First-principles data

wurtzite AlN with Nd on 8.33% of the cation sites, stress-free, one quasi-random Al44Nd4N48 cell, single domain / HSE06 (remark: the same calculation in r2SCAN+rVV10 missed its lab check) / piezoelectric charge coefficient (d33): 6.5 pm/V / piezoelectric charge coefficient (d31): -2.8 pm/V / piezoelectric charge coefficient (d15): -3.7 pm/V / effective d33,f of a film clamped by its substrate, along c: 4.64 pm/V
Sc,F-codoped polar orthorhombic HfO2 (Pca2₁) with Sc on 6.25% of cation sites and F on 3.12% of anion sites, stress-free, one quasi-random Hf30Sc2O62F2 cell, single domain, axis 1 the long one and 3 along the polarization as counted from fluorite / r2SCAN (remark: not checked against measurements) / piezoelectric charge coefficient (d33): -1.4 pm/V / piezoelectric charge coefficient (d31): -3.7 pm/V / piezoelectric charge coefficient (d32): -1.8 pm/V / piezoelectric charge coefficient (d15): -3.4 pm/V / piezoelectric charge coefficient (d24): 6.0 pm/V / effective d33,f of a film clamped by its substrate, along c: -2.94 pm/V
substoichiometric polar Pca2_1 Hf0.25Zr0.75O2 with uncompensated oxygen vacancies occupying 4.69% of the O sublattice, stress-free, one quasi-random Zr24Hf8O61 cell, single domain, axis 1 the long one and 3 along the polarization as counted from fluorite / r²SCAN+rVV10 (remark: not checked against measurements) / piezoelectric charge coefficient (d33): -5.4 pm/V / piezoelectric charge coefficient (d31): -1.2 pm/V / piezoelectric charge coefficient (d32): -2.4 pm/V / piezoelectric charge coefficient (d15): -2.3 pm/V / piezoelectric charge coefficient (d24): 7.6 pm/V / effective d33,f of a film clamped by its substrate, along c: -6.65 pm/V
(Sr, Sn)-codoped w-GaN with Sr on 4.17% and Sn on 4.17% of cation sites, stress-free, one quasi-random Ga44Sr2Sn2N48 cell, single domain / PBEsol (remark: the same calculation in r2SCAN+rVV10 missed its lab check) / piezoelectric charge coefficient (d33): 3.4 pm/V / piezoelectric charge coefficient (d31): -1.7 pm/V / piezoelectric charge coefficient (d15): -3.9 pm/V / effective d33,f of a film clamped by its substrate, along c: 2.39 pm/V
wurtzite Ga0.75Sc0.25N doped with 8.33% In on the cation sites, stress-free, one quasi-random Ga32Sc12In4N48 cell, single domain / HSE06 (remark: the same calculation in r2SCAN+rVV10 missed its lab check) / piezoelectric charge coefficient (d33): 8.6 pm/V / piezoelectric charge coefficient (d31): -3.5 pm/V / piezoelectric charge coefficient (d15): -3.4 pm/V / effective d33,f of a film clamped by its substrate, along c: 5.54 pm/V
(Ga, Y)-codoped w-AlN with Ga on 16.7% and Y on 16.7% of cation sites, stress-free, one quasi-random Al32Ga8Y8N48 cell, single domain / LDA (remark: the same calculation in r2SCAN+rVV10 missed its lab check) / piezoelectric charge coefficient (d33): 10.0 pm/V / piezoelectric charge coefficient (d31): -4.3 pm/V / piezoelectric charge coefficient (d15): -4.9 pm/V / effective d33,f of a film clamped by its substrate, along c: 6.40 pm/V
wurtzite GaN with Li on 12.5% of the cation sites and Zr on 25% of the cation sites, stress-free, one quasi-random Ga30Zr12Li6N48 cell, single domain / PBEsol (remark: the same calculation in r2SCAN+rVV10 missed its lab check) / piezoelectric charge coefficient (d33): 31.4 pm/V / piezoelectric charge coefficient (d31): -10.5 pm/V / piezoelectric charge coefficient (d15): -3.1 pm/V / effective d33,f of a film clamped by its substrate, along c: 18.03 pm/V
wurtzite GaN doped with 41.7% Sc on the cation sites, stress-free, one quasi-random Ga28Sc20N48 cell, single domain / r²SCAN+rVV10 (remark: this method missed its lab check) / piezoelectric charge coefficient (d33): 19.5 pm/V / piezoelectric charge coefficient (d31): -7.4 pm/V / piezoelectric charge coefficient (d15): -3.1 pm/V / effective d33,f of a film clamped by its substrate, along c: 9.93 pm/V
polar orthorhombic (Pca21) Hf0.5Zr0.5O2 with La on 6.25% of the cation sites, Si on 3.12% of the cation sites and compensating vacancies on 1.56% of the O sites, stress-free, one quasi-random Zr15Hf14La2SiO63 cell, single domain, axis 1 the long one and 3 along the polarization as counted from fluorite / r²SCAN+rVV10 (remark: not checked against measurements) / piezoelectric charge coefficient (d33): -2.0 pm/V / piezoelectric charge coefficient (d31): -0.9 pm/V / piezoelectric charge coefficient (d32): -2.6 pm/V / piezoelectric charge coefficient (d15): 0.8 pm/V / piezoelectric charge coefficient (d24): 9.7 pm/V / effective d33,f of a film clamped by its substrate, along c: -3.29 pm/V
(Mg, Ti)-codoped w-GaN with Mg on 8.33% and Ti on 8.33% of cation sites, stress-free, one quasi-random Ga40Mg4Ti4N48 cell, single domain / PBEsol (remark: the same calculation in r2SCAN+rVV10 missed its lab check) / piezoelectric charge coefficient (d33): 4.2 pm/V / piezoelectric charge coefficient (d31): -1.9 pm/V / piezoelectric charge coefficient (d15): -3.1 pm/V / effective d33,f of a film clamped by its substrate, along c: 3.02 pm/V
wurtzite GaN with Ca on 25% of the cation sites and Ti on 25% of the cation sites, stress-free, one quasi-random Ga24Ca12Ti12N48 cell, single domain / r²SCAN+rVV10 (remark: this method missed its lab check) / piezoelectric charge coefficient (d33): 14.8 pm/V / piezoelectric charge coefficient (d31): -6.0 pm/V / piezoelectric charge coefficient (d15): -4.2 pm/V / effective d33,f of a film clamped by its substrate, along c: 7.85 pm/V
Pca2₁ HfO2 with 18.8% Sm on cation sites, compensated by vacancies on 4.69% of O sites, stress-free, one quasi-random Hf26Sm6O61 cell, single domain, axis 1 the long one and 3 along the polarization as counted from fluorite / LDA (remark: not checked against measurements; the polar phase is strongly distorted) / piezoelectric charge coefficient (d33): -2.6 pm/V / piezoelectric charge coefficient (d31): 1.0 pm/V / piezoelectric charge coefficient (d32): 0.0 pm/V / piezoelectric charge coefficient (d15): 3.1 pm/V / piezoelectric charge coefficient (d24): 7.9 pm/V / effective d33,f of a film clamped by its substrate, along c: -2.03 pm/V
Pca2₁ HfO2 with 9.38% Zn on cation sites, compensated by vacancies on 4.69% of O sites, stress-free, one quasi-random Hf29Zn3O61 cell, single domain, axis 1 the long one and 3 along the polarization as counted from fluorite / LDA (remark: not checked against measurements) / piezoelectric charge coefficient (d33): -2.5 pm/V / piezoelectric charge coefficient (d31): 2.6 pm/V / piezoelectric charge coefficient (d32): -2.7 pm/V / piezoelectric charge coefficient (d15): 5.0 pm/V / piezoelectric charge coefficient (d24): 14.4 pm/V / effective d33,f of a film clamped by its substrate, along c: -2.63 pm/V
polar orthorhombic (Pca21) HfO2 with Cd on 9.38% of the cation sites and compensating vacancies on 4.69% of the O sites, stress-free, one quasi-random Hf29Cd3O61 cell, single domain, axis 1 the long one and 3 along the polarization as counted from fluorite / HSE06 (remark: not checked against measurements) / piezoelectric charge coefficient (d33): -1.2 pm/V / piezoelectric charge coefficient (d31): 0.1 pm/V / piezoelectric charge coefficient (d32): -2.8 pm/V / piezoelectric charge coefficient (d15): 4.5 pm/V / piezoelectric charge coefficient (d24): 7.6 pm/V / effective d33,f of a film clamped by its substrate, along c: -2.17 pm/V
wurtzite BeO doped with 4.17% Mg on the cation sites, stress-free, one quasi-random Be46Mg2O48 cell, single domain / HSE06 (remark: not checked against measurements) / piezoelectric charge coefficient (d33): 1.2 pm/V / piezoelectric charge coefficient (d31): -0.6 pm/V / piezoelectric charge coefficient (d15): -0.5 pm/V / effective d33,f of a film clamped by its substrate, along c: 0.94 pm/V
(Mg, Ta)-codoped w-AlN with Mg on 4.17% and Ta on 2.08% of cation sites, stress-free, one quasi-random Al45Mg2TaN48 cell, single domain / r2SCAN (remark: the same calculation in r2SCAN+rVV10 missed its lab check) / piezoelectric charge coefficient (d33): 5.8 pm/V / piezoelectric charge coefficient (d31): -2.3 pm/V / piezoelectric charge coefficient (d15): -2.5 pm/V / effective d33,f of a film clamped by its substrate, along c: 4.43 pm/V
La,F-codoped polar orthorhombic ZrO2 (Pca2₁) with La on 6.25% of cation sites and F on 3.12% of anion sites, stress-free, one quasi-random Zr30La2O62F2 cell, single domain, axis 1 the long one and 3 along the polarization as counted from fluorite / PBEsol (remark: not checked against measurements) / piezoelectric charge coefficient (d33): -2.8 pm/V / piezoelectric charge coefficient (d31): -3.0 pm/V / piezoelectric charge coefficient (d32): -2.2 pm/V / piezoelectric charge coefficient (d15): -3.5 pm/V / piezoelectric charge coefficient (d24): 11.1 pm/V / effective d33,f of a film clamped by its substrate, along c: -4.50 pm/V
(Li, Y)-codoped w-ZnO with Li on 4.17% and Y on 4.17% of cation sites, stress-free, one quasi-random Zn44Li2Y2O48 cell, single domain / HSE06 (remark: the same calculation in r2SCAN+rVV10 missed its lab check) / piezoelectric charge coefficient (d33): 14.5 pm/V / piezoelectric charge coefficient (d31): -6.6 pm/V / piezoelectric charge coefficient (d15): -10.5 pm/V / effective d33,f of a film clamped by its substrate, along c: 7.37 pm/V
wurtzite-type GaN substituted with beryllium on 18.8% of the cation sites and compensating nitrogen vacancies on 6.25% of the nitrogen sites, stress-free, one quasi-random Ga39Be9N45 cell, single domain / LDA (remark: the same calculation in r2SCAN+rVV10 missed its lab check) / piezoelectric charge coefficient (d33): 3.2 pm/V / piezoelectric charge coefficient (d31): -1.8 pm/V / piezoelectric charge coefficient (d15): -3.4 pm/V / effective d33,f of a film clamped by its substrate, along c: 2.21 pm/V
polar Pca2₁ phase of Hf0.5Zr0.5O2 with 6.25 cat.% La and 6.25 cat.% Ta, stress-free, one quasi-random Hf14Zr14La2Ta2O64 cell, single domain, axis 1 the long one and 3 along the polarization as counted from fluorite / HSE06 (remark: not checked against measurements) / piezoelectric charge coefficient (d33): -2.0 pm/V / piezoelectric charge coefficient (d31): -6.0 pm/V / piezoelectric charge coefficient (d32): -1.4 pm/V / piezoelectric charge coefficient (d15): -4.6 pm/V / piezoelectric charge coefficient (d24): 6.7 pm/V / effective d33,f of a film clamped by its substrate, along c: -3.99 pm/V
Pca2₁ ZrO2 with 3.12% Pb on cation sites, compensated by vacancies on 1.56% of O sites, stress-free, one quasi-random Zr31PbO63 cell, single domain, axis 1 the long one and 3 along the polarization as counted from fluorite / r²SCAN+rVV10 (remark: not checked against measurements) / piezoelectric charge coefficient (d33): -2.3 pm/V / piezoelectric charge coefficient (d31): -2.5 pm/V / piezoelectric charge coefficient (d32): -4.0 pm/V / piezoelectric charge coefficient (d15): -3.0 pm/V / piezoelectric charge coefficient (d24): 8.4 pm/V / effective d33,f of a film clamped by its substrate, along c: -4.37 pm/V
polar orthorhombic (Pca21) ZrO2 with Ca on 3.12% of the cation sites, compensating vacancies on 1.56% of the O sites and uncompensated vacancies on 1.56% of the O sites, stress-free, one quasi-random Zr31CaO62 cell, single domain, axis 1 the long one and 3 along the polarization as counted from fluorite / r²SCAN+rVV10 (remark: not checked against measurements) / piezoelectric charge coefficient (d33): -3.1 pm/V / piezoelectric charge coefficient (d31): -0.7 pm/V / piezoelectric charge coefficient (d32): -3.4 pm/V / piezoelectric charge coefficient (d15): -1.8 pm/V / piezoelectric charge coefficient (d24): 9.0 pm/V / effective d33,f of a film clamped by its substrate, along c: -4.51 pm/V
wurtzite-type Al0.67Sc0.33N substituted with beryllium on 18.8% of the cation sites and compensating nitrogen vacancies on 6.25% of the nitrogen sites, stress-free, one quasi-random Al23Sc16Be9N45 cell, single domain / r2SCAN (remark: the same calculation in r2SCAN+rVV10 missed its lab check) / piezoelectric charge coefficient (d33): 29.2 pm/V / piezoelectric charge coefficient (d31): -10.3 pm/V / piezoelectric charge coefficient (d15): -0.8 pm/V / effective d33,f of a film clamped by its substrate, along c: 15.41 pm/V
Pca2₁ Hf0.5Zr0.5O2 with 3.12% Co on cation sites, compensated by vacancies on 1.56% of O sites, stress-free, one quasi-random Zr16Hf15CoO63 cell, single domain, axis 1 the long one and 3 along the polarization as counted from fluorite / HSE06 (remark: not checked against measurements) / piezoelectric charge coefficient (d33): -1.3 pm/V / piezoelectric charge coefficient (d31): -4.0 pm/V / piezoelectric charge coefficient (d32): -2.2 pm/V / piezoelectric charge coefficient (d15): -3.9 pm/V / piezoelectric charge coefficient (d24): 6.5 pm/V / effective d33,f of a film clamped by its substrate, along c: -3.05 pm/V